Calculations on the reactant complex (RC) of the protolysis Nb(CH3O)Cl4(g) + CH3OH(g) → Nb(CH3O)2Cl3(g) + HCl(g) (spin singlet) with ωB97X-D3(BJ) yield a ΔS with respect to the free reactants at 298 K and 1 bar of -156.7 J/(mol K) and a total Hirshfeld charge of the reactant 1 fragment of -0.18 e.
Calculations on an intermediate of the gas-phase ligand exchange PtH(CH3)(cod) + SiH4 → PtH2(cod) + SiH3CH3 (singlet, whose only reacting bonds are the old Pt-C and the new Pt-H; cod: 1,5-cyclooctadiene) with ωB97X-D3(BJ) yield a ΔS with respect to the free reactants at 298 K and 1 bar of -148.2 J/(mol K), a r_Pt–Si (extra reactant–reactant bond) of 2.30 angstrom, a Pt–Si Mayer BO (additional inter-reactant bond) of 0.91 and a total Hirshfeld charge of the reactant 1 fragment of 0.19 e.